DFT results

## ZrPo2Te3 (space group Cmcm)
r2SCAN+D4 results
ρ_calc: 6.82 g cm⁻³
formation energy ΔEcp relative to the most competing phases: 19 meV per atom
electronic density of states at the Fermi level N(EF): 0.04 per eV per atom

## Pr4OsTl (space group F-43m)
r2SCAN results
spin polarization of the current (negative for minority spin): 0.00 %
ħω_p (minimum over directions): 1.72 eV
ħω_p (largest principal component): 1.72 eV
ρλ: 43.3 10⁻¹⁶ Ω m²
(ρλ)_min (best transport axis): 43.3 10⁻¹⁶ Ω m²
ρ × λ (worst-case axis): 43.3 10⁻¹⁶ Ω m²

## Li2MgGa (space group F-43m)
r2SCAN results
minimum over directions of the r2SCAN phonon-limited resistivity ρ at 300 K: 8.99 micro-ohm cm
ratio of the largest to the smallest principal resistivity calculated with r2SCAN: 1.00
electrical resistivity due to phonon scattering at 77 K, calculated with Ziman's formula and the r2SCAN functional: 1.27 micro-ohm cm
phonon-limited (1/ρ)(dρ/dT) at T = 300 K from r2SCAN: 0.381 % per K
electron transport lifetime τtr at 300 K (Drude model, r2SCAN): 13.2 fs
r2SCAN plasma frequency: 6.43 eV

## WFe2B2 (space group P42/mnm)
r2SCAN results
remark: the magnetic order is undecided
largest atomic magnetic moment: 2.36 μB
magnetic polarization J: 0.57 T
magnitude of the spin polarization at the Fermi level: 19 %
energetic preference for ferromagnetism over the lowest-lying alternative ordering: -49 meV per magnetic atom